| Compound | Space group | Functional | Slope of E_g versus pressure [meV/GPa] | Computed ∂E_g/∂(ln V) [eV] | Computed direct-gap volume deformation potential a_V [eV] | Logarithmic volume derivative of the magnetic moment | Inverse volume compressibility [GPa] |
|---|---|---|---|---|---|---|---|
| Ni3 O9 Sr4 | P321 | r2SCAN+U | -5.0 | 0.61 | 0.65 | 0.10 | 123 |